The (100) surface plane of triclinic ZrHf2Sc8 (space group P-1) (15.8 Å film) was studied in GGA-PBEsol, where its work function equals 3.08 eV.
Within optB86b-vdW, orthorhombic CuPtMn2 (space group F222) (remark: not the ground state) is found to have a density of states within about 0.4 eV of the Fermi level of 0.752 states/eV per atom, a spin polarisation near the Fermi level of -23.58 % and a largest spin moment on one atom of 3.587 μB.
Within DFT-LDA, Cl substituting for Se (site 1 of 2) in Cd2HgSeTe2 (space group P3m1) (1 in 6) (remark: doubtful: it includes the strain energy of another functional's geometry) is found to have a substitution energy of 0.17 eV.
Within HSE06 hybrid DFT, S_Br (next to 2 Ca and 1 Mn) in a sheet of MnCa2Br6 (1 in 18) is found to have an electron affinity of 5.79 eV.
The (010) surface plane of orthorhombic PtCaSi (space group Pnma) (6.5 Å film) was studied in r2SCAN meta-GGA, where its surface energy equals 1.10 J/m².
SrZrO3 (space group Imma) was studied in r2SCAN+rVV10 (remark: doubtful: it includes the strain energy of another functional's geometry), where its formation energy equals -3.70 eV per atom. Experimentally, SrZrO3 (Pnma) has a formation enthalpy of -1767.3 kJ/mol (298 K).
Within MS-PBEl, the (100) surface plane of tetragonal GaCuPt2Sr (space group I-4m2) (6.3 Å film) (remark: doubtful) is found to have a work function of 3.60 eV.
Within GGA-PBEsol, Cu_Nb in anti-NiAs-type niobium(III) nitride (1 in 18) is found to have a density of states within about 0.4 eV of the Fermi level of 0.264 states/eV per atom.